Computed values

formula & space group & functional & volume [Å^3/atom] \\
\hline
PdNiRb$_2$F$_6$ & R$\bar{3}$m & r2SCAN+U & 15.6 \\
TaNSe & P2$_1$3 & r2SCANh & 15.1 \\